At the GGA-PBE level, the NiCu$_{5}$(001) surface (P2/m, #10) (6.2-Å-thick slab) shows a WF of 4.78 eV.

At the revTPSS level, Te substituting for As (next to 4 B) in GaBAs2 (P3m1) (25% Te) (remark: doubtful) shows an electronic DOS in a window of about ±0.4 eV centered on the Fermi energy of 0.162 states/eV per atom.

At the DFT-LDA level, P substituting for C (site 4 of 4) in Si7C4Ge3 (R3m) (25% P) shows an electronic DOS in a window of about ±0.4 eV centered on the Fermi energy of 0.241 states/eV per atom.

According to GGA-PBEsol, a neutral missing strontium atom in SrAl$_{2}$Si$_{2}$ (P$\bar{3}$m1, #164) (30-atom cell, μ$_{i}$ = μ$_{i}$(pure element)) has a defect formation energy of 3.58 eV.

According to PBEsol+U, cubic perovskite strontium hafnium oxide has a cell volume per atom of 13.8 Å³ per atom.

At the GGA-PBE level, the AgCuAl(100) surface (I4mm, #107) (4.7-Å-thick slab) shows a ⟨d$_{NN}$⟩ of 2.594 angstrom, a height difference between the highest and lowest nuclei in the film of 3.361 angstrom and a minimum atomic pair distance r$_{min}$ of 2.501 angstrom.

According to DFT-LDA, the CaPd$_{2}$Ge$_{2}$(100) surface (I4/mmm, #139) (6.4-Å-thick slab) (remark: doubtful: it includes the strain energy of another functional's geometry) has a surface formation energy of 1.21 J/m².

According to revTPSS, the (001) surface plane of argutite (germanium(IV) oxide) (5.8-Å-thick slab) has an ionization energy of 8.26 eV.